Computed values

Task: estimate the HSE06 result for Sc3Pd2Zn3 (10-10) in #189 (6.0 Å slab) (remark: doubtful: it includes the strain energy of another functional's geometry).
Answer: γ_surf 1.53 J/m²

Q: What does r²SCAN give for Hf3ZrCr2Mn6 in #160 (remark: doubtful: it includes the strain energy of another functional's geometry)?
A: The ΔE_f is -0.09 eV/atom.

Q: What does PET-OMAD-S (machine-learned potential) give for Y3AsS2 (10-10) in #164 (13.6 Å slab)?
A: The γ_surf is 1.25 J/m².

Task: estimate the HSE06 result for Co2Pt3Cu (101) in #123 (10.4 Å slab).
Answer: net spin moment 0.89 μ_B/atom